{"formula": "amorphous In-Ga-Zn-O (In:Ga:Zn = 3:2:1)", "case": "hydroxyl's H at an O vacancy holding two H (charge +2)", "xc": "LAK on r2SCAN geometries", "remark": "such values missed their lab check, which had only other elements; a learned potential made the glass", "size of the quadrupole coupling C_Q of ²H (mean over 8 sites) [MHz]": 0.223, "size of the quadrupole coupling C_Q of ²H (lowest of 8 sites) [MHz]": 0.092, "size of the quadrupole coupling C_Q of ²H (highest of 8 sites) [MHz]": 0.301, "scatter (1σ) of the size of the quadrupole coupling C_Q of ²H (over 8 sites) [MHz]": 0.071, "size of the quadrupole coupling C_Q of ²H (mean over the 3 sites where its O is bonded to 2 In and 1 Ga) [MHz]": 0.220, "size of the quadrupole coupling C_Q of ²H (mean over the 4 sites where its O is bonded to 1 In and 1 Ga) [MHz]": 0.259}
{"formula": "indium gallium oxide (amorphous, 3 In per 1 Ga)", "case": "hydroxyl's H at interstitial H (charge -1; with two electrons trapped on metals)", "xc": "HSE06 on r2SCAN geometries", "remark": "such values missed their lab check, which had only other elements; a learned potential made the glass; most sites may ionize in a larger cell; some sites aren't minima in HSE06; some sites include a lasting rearrangement of the glass; most sites are probably less stable than at charge +1", "size of the quadrupole coupling C_Q of ²H (mean over the 9 sites where its O is bonded to 3 In) [MHz]": 0.202, "size of the quadrupole coupling C_Q of ²H (mean over the 4 sites where its O is bonded to 1 In and 1 Ga) [MHz]": 0.212}